a single gas-phase pair of neutral K and Zn atoms (lowest-energy state found, zero impact parameter, as a function of c.m. collision energy) was studied in scalar-relativistic Hartree-Fock (remark: not checked against measurements), where its closest-approach distance at 1 eV equals 2.673 Å, its closest-approach distance at 3 eV equals 2.179 Å, its closest-approach distance at 10 eV equals 1.655 Å, its closest-approach distance at 30 eV equals 1.294 Å, its closest-approach distance at 100 eV equals 0.969 Å and its closest-approach distance at 300 eV equals 0.718 Å.
a single gas-phase pair of neutral O and Re atoms (lowest-energy state found, zero impact parameter, as a function of c.m. collision energy) was studied in scalar-relativistic CCSD(T) (remark: not checked against measurements; lacks spin-orbit coupling, which matters here), where its closest-approach distance at 1 eV equals 1.319 Å, its closest-approach distance at 3 eV equals 1.283 Å, its closest-approach distance at 10 eV equals 1.197 Å, its closest-approach distance at 30 eV equals 1.061 Å and its closest-approach distance at 100 eV equals 0.864 Å.
an isolated pair of neutral Rh and Ta atoms (lowest electronic state found, head-on collision, by centre-of-mass energy) was studied in scalar-relativistic MP2 (remark: not checked against measurements), where its closest-approach distance at 300 eV equals 0.937 Å and its closest-approach distance at 3000 eV equals 0.528 Å.
an isolated pair of neutral In and Ir atoms (lowest electronic state found, head-on collision, by centre-of-mass energy) was studied in scalar-relativistic r2SCAN (remark: not checked against measurements), where its closest-approach distance at 300 eV equals 0.994 Å, its closest-approach distance at 1000 eV equals 0.748 Å and its closest-approach distance at 3000 eV equals 0.551 Å.
an isolated pair of neutral Ti and Os atoms (lowest electronic state found, head-on collision, by centre-of-mass energy) was studied in scalar-relativistic PBE0 (remark: not checked against measurements), where its closest-approach distance at 300 eV equals 0.841 Å, its closest-approach distance at 1000 eV equals 0.628 Å and its closest-approach distance at 3000 eV equals 0.4496 Å.
a single gas-phase pair of neutral Fe and Re atoms (lowest-energy state found, zero impact parameter, as a function of c.m. collision energy) was studied in scalar-relativistic r2SCAN (remark: not checked against measurements), where its closest-approach distance at 300 eV equals 0.844 Å, its closest-approach distance at 1000 eV equals 0.640 Å and its closest-approach distance at 3000 eV equals 0.4648 Å.
Within scalar-relativistic CCSD(T), a single gas-phase pair of neutral C and Ba atoms (lowest-energy state found, zero impact parameter, as a function of c.m. collision energy) (remark: not checked against measurements) is found to have a closest-approach distance at 1000 eV of 0.4406 Å and a closest-approach distance at 3000 eV of 0.2795 Å.
an isolated pair of neutral Tc and Cd atoms (lowest electronic state found, head-on collision, by centre-of-mass energy) was studied in scalar-relativistic PBE0 (remark: not checked against measurements), where its closest-approach distance at 1000 eV equals 0.698 Å and its closest-approach distance at 3000 eV equals 0.4981 Å.
Within scalar-relativistic MP2, a single gas-phase pair of neutral Nb and Hf atoms (lowest-energy state found, zero impact parameter, as a function of c.m. collision energy) (remark: not checked against measurements; lacks spin-orbit coupling, which matters here; less sure, as one determinant describes the pair poorly; far from CCSD(T), as second order isn't enough) is found to have a closest-approach distance at 1 eV of 1.700 Å and a closest-approach distance at 3 eV of 1.646 Å.
an isolated pair of neutral Cl and Mo atoms (lowest electronic state found, head-on collision, by centre-of-mass energy) was studied in scalar-relativistic MP2 (remark: not checked against measurements), where its closest-approach distance at 1000 eV equals 0.547 Å and its closest-approach distance at 3000 eV equals 0.3746 Å.
a single gas-phase pair of neutral K and Pd atoms (lowest-energy state found, zero impact parameter, as a function of c.m. collision energy) was studied in scalar-relativistic PBE0 (remark: not checked against measurements), where its closest-approach distance at 1 eV equals 1.883 Å, its closest-approach distance at 3 eV equals 1.740 Å, its closest-approach distance at 10 eV equals 1.527 Å, its closest-approach distance at 30 eV equals 1.300 Å, its closest-approach distance at 100 eV equals 1.032 Å and its closest-approach distance at 300 eV equals 0.806 Å.
a single gas-phase pair of neutral Na and Ge atoms (lowest-energy state found, zero impact parameter, as a function of c.m. collision energy) was studied in scalar-relativistic PBE0 (remark: not checked against measurements), where its closest-approach distance at 1 eV equals 1.929 Å, its closest-approach distance at 3 eV equals 1.753 Å, its closest-approach distance at 10 eV equals 1.448 Å, its closest-approach distance at 30 eV equals 1.148 Å, its closest-approach distance at 100 eV equals 0.881 Å and its closest-approach distance at 300 eV equals 0.665 Å.
Within scalar-relativistic PBE0, a single gas-phase pair of neutral Ag and W atoms (lowest-energy state found, zero impact parameter, as a function of c.m. collision energy) (remark: not checked against measurements) is found to have a closest-approach distance at 300 eV of 0.962 Å, a closest-approach distance at 1000 eV of 0.729 Å and a closest-approach distance at 3000 eV of 0.537 Å.
Within scalar-relativistic LDA, a single gas-phase pair of neutral I and Hg atoms (lowest-energy state found, zero impact parameter, as a function of c.m. collision energy) (remark: not checked against measurements) is found to have a closest-approach distance at 1 eV of 2.148 Å, a closest-approach distance at 3 eV of 2.024 Å, a closest-approach distance at 10 eV of 1.810 Å, a closest-approach distance at 30 eV of 1.569 Å, a closest-approach distance at 100 eV of 1.287 Å and a closest-approach distance at 300 eV of 1.038 Å.
an isolated neutral Ru–Ru atom pair (lowest-energy state found, zero impact parameter, as a function of c.m. collision energy) was studied in scalar-relativistic PBE0 (remark: not checked against measurements), where its closest-approach distance at 1000 eV equals 0.686 Å and its closest-approach distance at 3000 eV equals 0.4874 Å.
an isolated pair of neutral H and Pb atoms (lowest electronic state found, head-on collision, by centre-of-mass energy) was studied in scalar-relativistic Hartree-Fock (remark: not checked against measurements; lacks spin-orbit coupling, which matters here), where its closest-approach distance at 1 eV equals 1.347 Å, its closest-approach distance at 3 eV equals 1.238 Å, its closest-approach distance at 10 eV equals 1.043 Å, its closest-approach distance at 30 eV equals 0.810 Å and its closest-approach distance at 100 eV equals 0.568 Å.
a single gas-phase pair of neutral Si and Ag atoms (lowest-energy state found, zero impact parameter, as a function of c.m. collision energy) was studied in scalar-relativistic ωB97M-V (remark: not checked against measurements), where its closest-approach distance at 1 eV equals 1.799 Å, its closest-approach distance at 3 eV equals 1.689 Å, its closest-approach distance at 10 eV equals 1.491 Å, its closest-approach distance at 30 eV equals 1.259 Å, its closest-approach distance at 100 eV equals 1.004 Å and its closest-approach distance at 300 eV equals 0.779 Å.
an isolated pair of neutral B and As atoms (lowest electronic state found, head-on collision, by centre-of-mass energy) was studied in scalar-relativistic CCSD(T) (remark: not checked against measurements), where its closest-approach distance at 1000 eV equals 0.3459 Å and its closest-approach distance at 3000 eV equals 0.2081 Å.
Within scalar-relativistic CCSD(T), a single gas-phase pair of neutral B and Ca atoms (lowest-energy state found, zero impact parameter, as a function of c.m. collision energy) (remark: not checked against measurements) is found to have a closest-approach distance at 1 eV of 1.872 Å, a closest-approach distance at 3 eV of 1.660 Å, a closest-approach distance at 10 eV of 1.267 Å, a closest-approach distance at 30 eV of 0.979 Å, a closest-approach distance at 100 eV of 0.727 Å and a closest-approach distance at 300 eV of 0.4947 Å.
an isolated neutral O–O atom pair (lowest-energy state found, zero impact parameter, as a function of c.m. collision energy) was studied in scalar-relativistic PBE0 (remark: not checked against measurements), where its closest-approach distance at 1 eV equals 0.921 Å, its closest-approach distance at 3 eV equals 0.893 Å, its closest-approach distance at 10 eV equals 0.826 Å, its closest-approach distance at 100 eV equals 0.568 Å, its closest-approach distance at 300 eV equals 0.4151 Å and its closest-approach distance at 1000 eV equals 0.2492 Å.
Within scalar-relativistic CCSD(T), a single gas-phase pair of neutral Tc and Hf atoms (lowest-energy state found, zero impact parameter, as a function of c.m. collision energy) (remark: not checked against measurements) is found to have a closest-approach distance at 300 eV of 0.929 Å, a closest-approach distance at 1000 eV of 0.705 Å and a closest-approach distance at 3000 eV of 0.521 Å.
Within scalar-relativistic PBE0, a single gas-phase pair of neutral Cr and Sr atoms (lowest-energy state found, zero impact parameter, as a function of c.m. collision energy) (remark: not checked against measurements) is found to have a closest-approach distance at 1 eV of 2.354 Å, a closest-approach distance at 3 eV of 1.988 Å, a closest-approach distance at 10 eV of 1.595 Å, a closest-approach distance at 30 eV of 1.318 Å, a closest-approach distance at 100 eV of 1.040 Å and a closest-approach distance at 300 eV of 0.807 Å.
Within scalar-relativistic MP2, a single gas-phase pair of neutral F and Se atoms (lowest-energy state found, zero impact parameter, as a function of c.m. collision energy) (remark: not checked against measurements) is found to have a closest-approach distance at 1000 eV of 0.4245 Å and a closest-approach distance at 3000 eV of 0.2773 Å.
a single gas-phase pair of neutral Sn and Lu atoms (lowest-energy state found, zero impact parameter, as a function of c.m. collision energy) was studied in scalar-relativistic CCSD(T) (remark: not checked against measurements), where its closest-approach distance at 1 eV equals 2.157 Å, its closest-approach distance at 3 eV equals 2.035 Å, its closest-approach distance at 10 eV equals 1.795 Å, its closest-approach distance at 30 eV equals 1.533 Å and its closest-approach distance at 100 eV equals 1.236 Å.
Within scalar-relativistic ωB97M-V, a single gas-phase pair of neutral P and V atoms (lowest-energy state found, zero impact parameter, as a function of c.m. collision energy) (remark: not checked against measurements) is found to have a closest-approach distance at 1000 eV of 0.4503 Å and a closest-approach distance at 3000 eV of 0.2954 Å.
a single gas-phase pair of neutral Cs and Hg atoms (lowest-energy state found, zero impact parameter, as a function of c.m. collision energy) was studied in scalar-relativistic ωB97M-V (remark: not checked against measurements), where its closest-approach distance at 1 eV equals 2.812 Å, its closest-approach distance at 3 eV equals 2.386 Å, its closest-approach distance at 10 eV equals 1.971 Å, its closest-approach distance at 30 eV equals 1.636 Å, its closest-approach distance at 100 eV equals 1.311 Å and its closest-approach distance at 300 eV equals 1.049 Å.
Within scalar-relativistic r2SCAN, a single gas-phase pair of neutral Se and Sr atoms (lowest-energy state found, zero impact parameter, as a function of c.m. collision energy) (remark: not checked against measurements) is found to have a closest-approach distance at 1000 eV of 0.620 Å and a closest-approach distance at 3000 eV of 0.4376 Å.
an isolated pair of neutral Na and Ti atoms (lowest electronic state found, head-on collision, by centre-of-mass energy) was studied in scalar-relativistic ωB97M-V (remark: not checked against measurements), where its closest-approach distance at 1 eV equals 2.075 Å, its closest-approach distance at 3 eV equals 1.770 Å, its closest-approach distance at 10 eV equals 1.438 Å, its closest-approach distance at 30 eV equals 1.169 Å, its closest-approach distance at 100 eV equals 0.861 Å and its closest-approach distance at 300 eV equals 0.608 Å.
a single gas-phase pair of neutral Ni and Re atoms (lowest-energy state found, zero impact parameter, as a function of c.m. collision energy) was studied in scalar-relativistic Hartree-Fock (remark: not checked against measurements; lacks spin-orbit coupling, which matters here), where its closest-approach distance at 10 eV equals 1.686 Å, its closest-approach distance at 30 eV equals 1.358 Å and its closest-approach distance at 100 eV equals 1.075 Å.
an isolated pair of neutral Hf and Ta atoms (lowest electronic state found, head-on collision, by centre-of-mass energy) was studied in scalar-relativistic r2SCAN (remark: not checked against measurements; lacks spin-orbit coupling, which matters here), where its closest-approach distance at 1 eV equals 1.805 Å, its closest-approach distance at 3 eV equals 1.737 Å, its closest-approach distance at 10 eV equals 1.605 Å, its closest-approach distance at 30 eV equals 1.420 Å and its closest-approach distance at 100 eV equals 1.186 Å.
Within scalar-relativistic ωB97M-V, a single gas-phase pair of neutral As and Au atoms (lowest-energy state found, zero impact parameter, as a function of c.m. collision energy) (remark: not checked against measurements) is found to have a closest-approach distance at 1 eV of 1.859 Å, a closest-approach distance at 3 eV of 1.774 Å, a closest-approach distance at 10 eV of 1.612 Å, a closest-approach distance at 30 eV of 1.409 Å, a closest-approach distance at 100 eV of 1.159 Å and a closest-approach distance at 300 eV of 0.927 Å.
a single gas-phase pair of neutral Cu and Re atoms (lowest-energy state found, zero impact parameter, as a function of c.m. collision energy) was studied in scalar-relativistic r2SCAN (remark: not checked against measurements), where its closest-approach distance at 300 eV equals 0.863 Å, its closest-approach distance at 1000 eV equals 0.652 Å and its closest-approach distance at 3000 eV equals 0.4778 Å.